Calculated properties

| Formula | Case | Method | Remark | Result |
|---|---|---|---|---|
| a-InGaZnO4 at a low density of 5.53 g/cm³ | Zn atom (bonded to 4 O; 2.68 Å from the defect) at interstitial H (charge -1; as a hydroxyl; nearest metals Zn at 2.4 Å, Zn at 2.5 Å, Zn at 2.7 Å, In at 3.2 Å and Ga at 3.3 Å) | LAK on r2SCAN geometries | such values missed their lab check; a learned potential made the glass; it may ionize in a larger cell; metals trap two of the electrons, and in HSE06 such forms are almost never as stable as charge +1; includes a lasting rearrangement of the glass | nuclear quadrupole coupling constant C_Q of ⁶⁷Zn -12.2 MHz |
| amorphous SiO2 bearing 4.1 OH groups per square nanometer | C atom (in CO2; bonded to 2 O, and to O of the surface) of reacted CO2 (inserted into a surface Si-O bond), coverage 0.69 × 10¹⁴ cm⁻² | r2SCAN ΔSCF on r2SCAN+rVV10 geometries | its lab check passed, but had no case like this; one small patch, and a learned potential made the glass; the surface is metastable, as it has a lower form; other products may be lower; less sure, as electrons probably drifted into a level that the hole pulls down | C 1s binding energy (referenced to the vacuum level of the adsorbate-free surface, calibrated to one measured line) 296.73 eV |